Sr2LaNbO6 in Fm-3m
functional: DFT-r2SCAN
relative energy E_rel (reference: R-3 structure): 126.7 meV atom⁻¹